Calculated properties

crystal	system	functional	remark	result
amorphous In-Ga-Zn oxide (In:Ga:Zn = 1:1:2)	Zn atom (with a share of the trapped electrons; neighbours O at 1.96, 1.96 and 2.19 Å; nearest metal Ga at 2.51 Å; 1.58 Å from the defect) at an O vacancy holding one H (charge -1; as H on metal; the missing O was bonded to 1 Ga and 2 Zn; nearest metals Zn at 1.6 Å, Ga at 1.7 Å, Zn at 2.1 Å, Zn at 3.2 Å and Ga at 3.3 Å)	r2SCAN	not checked against measurements; a learned potential made the glass; it may ionize in a larger cell; metals trap two of the electrons, and in HSE06 such forms are almost never as stable as charge +1; without the cell's charged background, about 0.2 eV higher per unit of positive charge; with the core hole its sign may differ	initial-state Zn 1s binding-energy shift (relative to its element's mean in the defect-free film) 0.23 eV; initial-state Zn 1s binding-energy shift (relative to the same atom without the defect) 0.68 eV
amorphous indium zinc oxide with an atomic In:Zn ratio of 1:5	O atom (bonded to 1 In and 3 Zn; 3.07 Å from the defect) at an O vacancy holding one H (charge -1; as H on metal; the missing O was bonded to 4 Zn; nearest metals Zn at 1.7 Å, Zn at 1.8 Å, Zn at 1.9 Å, Zn at 2.1 Å and Zn at 3.2 Å)	LAK on r2SCAN geometries	such values missed their lab check; a learned potential made the glass; it may ionize in a larger cell; metals trap two of the electrons, and in HSE06 such forms are almost never as stable as charge +1; the sign means little, as η is near 1	quadrupole coupling C_Q of ¹⁷O -1.40 MHz
4H-SiC (space group P6₃mc) in which Cd replaces 2.78% of the C atoms (1.3×10²¹ cm⁻³)	uncharged dopants in a regular array, each on a hexagonal site next to 4 silicon atoms, r2SCAN lattice as before doping, 3m symmetry at the dopant, SOC ignored	HSE06 on r2SCAN geometries	not checked against measurements; another form is close in energy, and other methods may prefer it	computed mean energy of the lowest majority-spin impurity band in the gap (above the valence band edge) 1.72 eV; computed bottom of the lowest majority-spin impurity band in the gap (above the valence band edge) 1.62 eV; computed top of the lowest majority-spin impurity band in the gap (above the valence band edge) 1.81 eV; filling of the lowest majority-spin impurity band in the gap 100 %; share on Cd of the lowest majority-spin impurity band in the gap 32 %; share on Cd's neighbors of the lowest majority-spin impurity band in the gap 32 %
fluorinated (1̄11)-oriented surface of monoclinic-phase HfO₂ with fluorine at 18.3 atoms per square nanometre	one impact of a neutral 25 eV Ar atom, 0° incidence, line of flight 1.88 Å from a F atom sitting 1.8 Å above the top and 1.18 Å from another F atom sitting 1.2 Å above the top, T_slab = 0 K, depths below the topmost host atom (negative above)	r2SCAN molecular dynamics	one trajectory, not a mean	depth of the projectile (at 37.9 fs) -1.18 Å; depth of the projectile (at 71.5 fs) -0.80 Å; depth of the projectile (at 130.7 fs) -1.92 Å; depth of the projectile (at 157.1 fs) -2.49 Å; depth of the projectile (at 184.1 fs) -3.07 Å; depth of the projectile (at 237.9 fs) -4.26 Å